First-principles data

compound & symmetry & theory & result \\
\hline
orthorhombic FeLiF$_{4}$ & #30 & r2SCAN+U & density 3.60 g/cm³; decomposition energy ΔE$_{d}$ (compound minus competing phases) 7 meV per atom \\
monoclinic palladium(II) selenite & #11 & DFT-PBE & density 4.57 g/cm³; decomposition energy ΔE$_{d}$ (compound minus competing phases) -9 meV per atom; cohesive energy 3.76 eV per atom \\
monoclinic TaPbO$_{4}$ & #5 & r2SCAN+rVV10 & density 9.09 g/cm³; decomposition energy ΔE$_{d}$ (compound minus competing phases) 136 meV per atom; cohesive energy 6.04 eV per atom \\
monoclinic Li$_{4}$SeO$_{5}$ & #15 & DFT-r2SCAN & density 3.23 g/cm³; decomposition energy ΔE$_{d}$ (compound minus competing phases) -22 meV per atom; cohesive energy 4.04 eV per atom \\